Crystal	System	Functional	Remark	Result
amorphous Si3N4 with 4.3×10¹⁴ cm⁻² NH2 and 4.3×10¹⁴ cm⁻² NH	reaction N-H* + Ru(EtCp)2 → N-Ru(EtCp)* + EtCpH (Ru(EtCp)2 = bis(ethylcyclopentadienyl)ruthenium) at a full inhibitor layer of trichloro(propyl)silane (bound by Si(nPr)Cl3 + H* → SiC3H7Cl2* + HCl; 2.6 per nm²), supercell area of 1.16 nm²	r2SCAN+rVV10	one patch of a glass that a learned potential made; the slab has a lower form	qB(reacting N, TS) from Bader charge analysis -1.58 e; qB(reacting H, TS) from Bader charge analysis 0.07 e; qB(reacting Ru, TS) from Bader charge analysis 0.78 e; qB(reacting C, TS) from Bader charge analysis -0.18 e
dehydrated amorphous SiO2 with 1.4 free OH groups per nm² and strained, exposed Si atoms	reaction [C6H5N]H* + HfCl4 → [C6H5N]HfCl3* + HCl at a full inhibitor layer of aniline (bound by aniline → C6H6N* + H*; 1.4 per nm²), less one molecule per cell,, supercell area of 1.45 nm²	r2SCAN+rVV10	an unconfirmed saddle; one patch of a glass that a learned potential made; the slab has a lower form	qB(reacting N, TS) from Bader charge analysis -1.70 e; qB(reacting H, TS) from Bader charge analysis 0.46 e; qB(reacting Hf, TS) from Bader charge analysis 2.47 e; qB(reacting Cl, TS) from Bader charge analysis -0.72 e
GaN (10-10) surface, otherwise clean	reaction Zn(C2H5)2(g) + NH2* → NH(ZnC2H5)* + C2H6(g) (exchange with a surface group; the two bonds swap partners) at a surface Ga atom, adjacent N-H group, surface supercell of 1.32 nm²	r2SCAN+rVV10	the saddle covers only a later part of the step	net charge of the reacting N atom from Bader analysis of the transition state -1.39 e; net charge of the reacting H atom from Bader analysis of the transition state 0.32 e; net charge of the reacting Zn atom from Bader analysis of the transition state 0.98 e; net charge of the reacting C atom from Bader analysis of the transition state -0.37 e
bare Mo(110)	reaction Mo(NtBu)2(NMe2)2 → Mo(NtBu)(NMe2)2* + NtBu* (Mo(NtBu)2(NMe2)2 = bis(tert-butylimido)bis(dimethylamido)molybdenum) at a full inhibitor layer of aniline (bound by aniline → C6H6N* + ½ H2; 2.6 per nm²), less one molecule per cell,, 1.54 nm² cell	r2SCAN+rVV10	-	qB(reacting N, TS) from Bader charge analysis -1.17 e
AlN(0001) with 3/4 ML NH2 and 1/4 ML NH3 on the top-layer Al atoms	reaction N-H* + MoCp2H2 → N-MoH(C5H5)2* + H2 (MoCp2H2 = bis(cyclopentadienyl)dihydridomolybdenum), supercell area of 1.00 nm²	r2SCAN+rVV10	the polar slab has an unscreened field	qB(reacting N, TS) from Bader charge analysis -1.54 e; qB(reacting Mo, TS) from Bader charge analysis 1.51 e